Task: estimate the DFT-r2SCAN result for Au incorporated on the Ta sublattice in CTa2 in P-3m1 (rich limits set by the pure elements or spontaneous vacancies, ignoring other compounds) (remark: not checked against measurements).
Answer: solution energy (Ta-rich, Au from bulk Au) 3.61 eV and solution energy (C-rich, Au from bulk Au) 2.51 eV

Task: estimate the DFT-r2SCAN result for the Si-F pair (Si on Mo's site and F off-centre on a vacant Mo site) in Mo in Im-3m (108-site supercell).
Answer: Si-F distance (in the most stable configuration found) 2.65 Å

Q: What does DFT-HSE06 give for a defect pair of Ga incorporated on the Si sublattice and Ge incorporated on the Si sublattice in alpha-quartz O2Si in P3221 (charge 0, spin 1/2, about C1 symmetry, nucleus: Ge with 4 O at 1.71 to 1.81 Å, part of the defect, 1.81 Å from the atom with the most spin) (remark: HSE06, which gave the structure, may spread the hole too far)?
A: The quadrupole coupling eQVzz/h of ⁷³Ge is -36.6 MHz, the field-gradient asymmetry η is 0.10, the net spin on the atom (in its Voronoi cell) is -0.009 electrons, the net s spin on the atom (in its PAW sphere) is -0.006 electrons, the net p spin on the atom (in its PAW sphere) is -0.013 electrons and the net d spin on the atom (in its PAW sphere) is 0.004 electrons.

Q: What does LAK on r2SCAN geometries give for an O atom (bonded to 1 In and 2 Ga; to 2 In and 1 Ga without the defect; 1.83 Å from the defect) at interstitial H (charge -1; as a hydroxyl; nearest metals Ga at 2.4 Å, Zn at 2.6 Å, In at 2.8 Å, Ga at 3.0 Å and Ga at 3.1 Å) in amorphous multicomponent oxide with In, Ga and Zn cations in a mole ratio of 2:3:1 (remark: such values missed their lab check; a learned potential made the glass; metals trap two of the electrons, and in HSE06 such forms are almost never as stable as charge +1; includes a lasting rearrangement of the glass)?
A: The quadrupole coupling C_Q of ¹⁷O is 3.04 MHz.

Task: estimate the DFT-HSE06 result for an interfacial In dangling bond backed by two P and one O, with Cl added, in HfO2 on In-terminated InP(001) (1.0 Å into the InP from interface 2, the lower cation-terminated (001) face of InP against HfO2) (remark: one site in one model; shallow levels aren't counted; a lower structure may be missing; the passivant also bonds to other atoms).
Answer: stable charge with the Fermi level at the VBM of InP 2 e and stable charge with the Fermi level at the CBM of InP 0.00 e

Task: estimate the r2SCAN-D4/SMD//B3LYP-D4 result for the F⁻-assisted aqueous reaction SiF3-N(SiH3)2 + H2O (Si–N cleavage, silicon nitride cluster model) (3 further explicit waters, etchant at 1 mol/L, an alternative to the lowest path found, associative path) (remark: this method missed its lab check; ωB97M-V's Si-N barriers are far below those from measured etch rates).
Answer: Gibbs energy barrier at 25 °C (largest rise from the reactants or any minimum reached first) 33.8 kJ/mol

Q: What does RPBE on rescaled r2SCAN geometries give for cleavage through a sheet of interstitial H in the (100) plane of Ir in Fm-3m (13.54 H per nm² or 1 per primitive cell of the plane, neutral cell, cut between atomic planes 1.92 Å apart) (remark: not checked against measurements)?
A: The relaxed work of separation (both faces together) is 1.668 J/m².

Q: What does DFT-r2SCAN give for a Ga atom (bonded to 5 O at 1.88 to 2.06 Å) in amorphous In-Ga oxide (In:Ga = 1:1) (defect-free, quenched sample 8) (remark: such values missed their lab check; a learned potential made the glass; the sign means little, as η is near 1)?
A: The quadrupole coupling C_Q of ⁷¹Ga is -16.0 MHz and the field-gradient asymmetry η is 0.91.

Q: What does transition-state theory on r2SCAN+rVV10 give for the ligand transfer F* + BFCl2 → Cl* + BF2Cl, which hands Cl to a top Zn atom (originally bonded to 4 F and 1 O) on fluorinated wurtzite ZnO(10-10), with 11.9 F per nm² (1.34 nm² cell) (remark: this method missed its lab check on barriers; a barrierless path may exist; the surface is metastable, as it has a lower form)?
A: The log10 of the rate constant of crossing the barrier in s⁻¹ (from the adsorbed state, 150 °C) is 12.0.

Q: What does DFT-HSE06 give for amorphous indium tin zinc oxide (In:Sn:Zn = 3:1:2 in atomic ratio) with interstitial hydrogen (mean over 3 sites with 1 In + 1 Sn around the site) (remark: a learned potential made the glass; not checked against measurements; in r2SCAN it would probably ionise first at some sites; a larger cell would probably lower r2SCAN's barrier at some sites)?
A: The lowest single-hop barrier (charge -1, H moves among the metals) is 0.52 eV.

Task: estimate the HSE06 on r2SCAN+rVV10 geometries result for wurtzite GaN alloyed with In at 8.33% of the cation sites ((0001) film at +2% biaxial strain, one quasi-random Ga44In4N48 cell, uniform polarization reversal through the layered hexagonal structure) (remark: not checked against measurements).
Answer: switching barrier 476.3 meV per formula unit

Q: What does RPBE ΔSCF on r2SCAN+rVV10 geometries give for a Mo atom (in F4Mo; bonded to 4 F, and to Ta of the surface) of reacted MoF6 (split into F4Mo (on Ta) and 2 × F (on Ta)) on bare θ-TaN(0001), ending in Ta (coverage 1.12 per nm²) (remark: not checked against measurements; the surface is metastable, as it has a lower form; other products may be lower; less sure for a transition metal in a compound)?
A: The core-level Mo 3d5/2 binding-energy shift (relative to Mo bonded to 6 F in gaseous MoF6, after adding the adsorbate-free surface's work function) is -8.92 eV.